Pu11Ru4Sn9 [Cmmm, #65] was studied in r2SCAN meta-GGA, where its net magnetic moment equals 2.4 μB per atom. Within HSE06 hybrid DFT, Mg4VO5 [I4/m, #87] is found to have a calculated band gap of 3.3 eV. HfTaSe [P4/nmm, #129] was studied in rev-vdW-DF2, where its density equals 12.31 g/cm³, its energy above competing phases equals 50 meV/atom and its states at Fermi level equals 0.66 per eV per atom. Ti2Sn3O10 [Cmm2] was studied in HSE06 hybrid DFT, where its calculated least direct gap equals 3.59 eV and its calculated band gap with spin-orbit coupling equals 3.60 eV. Within r2SCAN meta-GGA, the (40-1) surface of Zr2ON2 [C2/m, #12] is found to have a surface energy of 1.4 J/m². Within HSE06 hybrid DFT, Ag2CuTaTe4 [P-42m, #111] is found to have a calculated band gap of 1.8 eV. The point defect Au_Zn in Mg2ZnS3 [Cc, #9] was studied in r²SCAN, against HSE06's band edges, where its defect's donor level, below the conduction-band bottom equals 3.49 eV, its defect's acceptor level, above the valence-band top equals 1.64 eV and its defect's deepest level, from the nearer band edge equals 1.64 eV. Within the study of a defect (r²SCAN+rVV10, against HSE06's band edges), the point defect Cl_i in ZnIn2SnAs4 [I-42m, #121] is found to have a defect's formation energy in mid-gap, under the growth that favours it of 2.47 eV and an interstitial's formation energy in mid-gap, from its element of 0.73 eV. The (010) surface of MgHg2Se2S [Cmc21, #36] was studied in r²SCAN+rVV10, where its surface energy equals 0.4 J/m². The (210) surface of TiPdGe [Pnma, #62] was studied in r2SCAN meta-GGA, where its adsorption energy of H by r2SCAN equals -0.55 eV. Ca13Au7 [R-3, #148] was studied in r2SCAN meta-GGA, where its density equals 4.70 g/cm³, its energy above competing phases equals 122 meV/atom, its cohesive energy equals 3.10 eV/atom and its states at Fermi level equals 0.76 per eV per atom. In experiments on TiO2 (P42/mnm), the density is 4.2 g/cm³ (rutile) and the cohesive energy is 6.6 eV per atom (rutile). Within r²SCAN+rVV10, rutile titanium(IV) oxide [P42/mnm, #136] is found to have a density of 4.28 g/cm³, an energy above competing phases of 9 meV/atom and a cohesive energy of 6.91 eV/atom.